First-principles data

At the HSE06 with spin–orbit coupling level, PdSiSr in P213, No. 198 shows a carrier concentration n = p in the undoped material at 300 K of 1.2e+21 per cm³, a carrier concentration n = p in the undoped material at 600 K of 1.2e+21 per cm³ and a carrier concentration n = p in the undoped material at 900 K of 1.2e+21 per cm³.

At the r²SCAN level, MgZrBi in P4/nmm shows an electron-phonon interaction constant λ_el-ph of 0.11, a share of the total EPC constant due to the three lowest-frequency phonon branches of 19 %, a SC transition temperature (Tc) of 0.00 K, a superconducting Tc from anisotropic theory of 0.00 K, a γ (with electron-phonon mass enhancement) of 1.8 mJ/(K² mol of formula units) and a spin-summed Fermi-level DOS of 0.23 per eV per atom.

At the HSE06 with spin–orbit coupling level, n-type carriers in ottemannite ditin trisulfide shows a thermopower at 900 K for a doping level of 1e+18 cm⁻³ of -692 μV K⁻¹, a thermopower at 900 K for a doping level of 1e+19 cm⁻³ of -511 μV K⁻¹, a thermopower at 900 K for a doping level of 1e+20 cm⁻³ of -313 μV K⁻¹ and a thermopower at 900 K for a doping level of 1e+21 cm⁻³ of -116 μV K⁻¹.

According to r²SCAN, Ba2RhOF6 in Cc (remark: without LO-TO splitting) has a highest optical phonon frequency at Γ of 687 cm-1.